Relaxed structures from a DFT study of Sc on Si's site next to a vacancy of C in SiC (P63mc); 4H polytype, on the C site with 4 Si at 1.88 to 1.90 Å and the Si site with 4 C at 1.88 to 1.89 Å

They can include metastable forms, forms that only their symmetry keeps from distorting, and reference structures, such as a clean host or a free molecule. Many lattices were held, and may come from another functional. Learned potentials proposed many of the starting structures, and made any amorphous part.

A supercell with the defect (79 C, 1 Sc and 79 Si atoms, charge +1), relaxed in r2SCAN:
159
Lattice="-6.1558 10.6622 0 7.6948 -2.6655 -10.0772 -12.3116 -5.3311 0" pbc="T T T"
Si -0.12 -5.36 -10.058
Si -6.149 -5.322 -10.073
Si -3.102 -5.334 -10.073
Si -4.622 -2.661 -10.075
Si -1.562 -2.653 -10.067
Si 4.663 -2.668 -10.073
Si 1.506 -2.555 -10.058
Si -6.156 -0.017 -10.074
Si -3.077 0 -10.075
Si 0.002 0.013 -10.072
Si 3.077 0.002 -10.074
Si -4.595 2.628 -10.074
Si -7.699 2.663 -10.073
Si 4.613 2.658 -10.076
C -6.154 -5.326 -8.184
C -3.077 -5.325 -8.187
C -7.695 -2.67 -8.185
C -4.619 -2.663 -8.184
C -1.543 -2.664 -8.185
C 1.54 -2.688 -8.2
C 4.623 -2.665 -8.187
C -9.228 0 -8.188
C -6.156 -0.004 -8.184
C -3.078 0 -8.185
C 0.003 -0.005 -8.189
C 3.079 -0.007 -8.193
C -10.768 2.667 -8.19
C -7.69 2.668 -8.192
C -4.616 2.662 -8.188
C -1.535 2.663 -8.19
C 1.541 2.663 -8.19
C -6.138 5.342 -8.202
C 0.006 5.33 -8.189
C -3.077 5.332 -8.092
Si -4.62 -6.222 -7.556
Si -6.155 -3.553 -7.554
Si -0.008 -3.549 -7.552
Si -7.697 -0.89 -7.561
Si -4.616 -0.889 -7.555
Si -1.541 -0.883 -7.554
Si 1.54 -0.879 -7.556
Si 4.622 -0.893 -7.557
Si -9.235 1.775 -7.559
Si -6.15 1.775 -7.561
Si -3.073 1.78 -7.558
Si -0.002 1.781 -7.558
Si 3.075 1.775 -7.562
Si -7.704 4.437 -7.56
Si -1.545 4.447 -7.562
Si 1.538 4.443 -7.56
Si 0.004 7.103 -7.557
Si -3.087 -3.549 -7.549
Si -4.59 4.438 -7.544
Si -3.059 7.087 -7.542
C -7.696 -6.219 -5.666
C -9.24 -3.558 -5.665
C -10.773 -0.889 -5.664
C -7.7 -0.888 -5.663
C -4.619 -0.887 -5.651
C -1.54 -0.888 -5.663
C 1.537 -0.893 -5.665
C -12.312 1.777 -5.662
C -9.235 1.78 -5.665
C -6.159 1.78 -5.665
C -3.079 1.781 -5.665
C -0.001 1.774 -5.664
C -10.773 4.444 -5.664
C -7.692 4.448 -5.672
C -4.629 4.436 -5.651
C -1.53 4.438 -5.656
C -6.154 7.107 -5.667
C -6.157 -3.55 -5.65
C -3.086 -3.547 -5.645
C -3.078 7.121 -5.65
Si -7.706 -2.666 -5.065
Si -6.162 0.007 -5.065
Si -6.159 -5.337 -5.044
Si -4.625 -2.658 -5.028
Si -1.533 -2.664 -5.038
Si -9.242 0.004 -5.047
Si -3.073 0.009 -5.044
Si -0.002 0.001 -5.038
Si 3.078 -0.005 -5.042
Si -13.85 2.666 -5.035
Si -10.776 2.666 -5.039
Si -7.697 2.669 -5.045
Si -4.617 2.666 -5.038
Si -1.537 2.669 -5.039
Si 1.532 2.666 -5.045
Si -9.234 5.33 -5.042
Si -6.153 5.33 -5.034
Si -3.075 5.329 -5.049
Si -0.002 5.33 -5.039
Si -4.613 7.995 -5.033
C -9.236 -5.332 -3.151
C -10.782 -2.666 -3.154
C -7.722 -2.667 -3.152
C -9.242 0.005 -3.154
C -6.168 0.021 -3.154
C -3.074 0.01 -3.163
C -7.696 2.672 -3.156
C -1.539 2.666 -3.15
C -12.321 5.324 -3.162
C -9.225 5.329 -3.164
C -3.079 5.327 -3.154
C -7.685 7.991 -3.161
C -4.627 -2.658 -3.063
C -12.312 0.002 -3.148
C 0.001 -0.002 -3.149
C -13.851 2.662 -3.148
C -10.773 2.669 -3.149
C -4.618 2.661 -3.148
C -6.156 5.331 -3.149
C -4.615 7.995 -3.148
Si -6.207 -1.749 -2.653
Si -7.694 -4.455 -2.535
Si -10.775 -4.443 -2.521
Si -12.318 -1.772 -2.522
Si -9.262 -1.767 -2.535
Si -3.025 -1.749 -2.507
Si -13.855 0.884 -2.52
Si -10.782 0.895 -2.519
Si -7.715 0.906 -2.535
Si -4.605 0.89 -2.535
Si -1.533 0.896 -2.516
Si -15.386 3.549 -2.52
Si -12.316 3.545 -2.515
Si -9.233 3.555 -2.517
Si -6.154 3.555 -2.522
Si -3.076 3.553 -2.523
Si -10.772 6.164 -2.508
Si -7.692 6.219 -2.517
Si -4.613 6.217 -2.519
Si -6.148 8.882 -2.512
C -10.765 6.06 -0.674
C -9.089 8.957 -0.673
C -10.763 -4.437 -0.624
C -12.31 -1.766 -0.625
C -9.251 -1.76 -0.638
C -13.858 0.876 -0.623
C -10.779 0.891 -0.623
C -7.714 0.885 -0.638
C -4.614 0.852 -0.638
C -1.519 0.915 -0.621
C -12.326 3.526 -0.62
C -9.219 3.532 -0.623
C -6.15 3.546 -0.626
C -3.08 3.541 -0.625
C -15.372 3.559 -0.625
C -13.821 6.234 -0.636
C -7.688 6.215 -0.626
C -4.609 6.218 -0.623
C -6.123 8.882 -0.621
Sc -10.969 8.111 -0.168
Si -16.914 2.667 0.001
Si -18.461 5.327 -0.001
Si -9.227 5.32 -0.001
Si -6.152 5.334 -0.001
Si -7.675 7.999 -0.001
